Q: What does r2SCAN give for KMnF4 [C2/c]?
A: The theoretical least direct gap is 1.71 eV.

Task: estimate the r2SCAN result for Li4Ti3O8 [C2].
Answer: theoretical least direct gap 2.65 eV

Q: What does PBE give for BaCaAl2O5 [P4/mmm]?
A: The density is 4.76 g/cm³, the energy above competing phases is 155 meV/atom and the cohesive energy is 5.78 eV/atom.

Task: estimate the r2SCAN result for CaSO4 [P4_2/mcm].
Answer: density 2.82 g/cm³, energy above competing phases 205 meV/atom and cohesive energy 4.92 eV/atom
Experiment gives CaSO4 (Cmcm) a cohesive energy of 2887.8 kJ/mol, or 4.9883 eV per atom (298 K, enthalpy of atomisation at 298.15 K). Experiment gives CaSO4 (anhydrite, Cmcm) a density of 2.98 g/cm³ (specific gravity).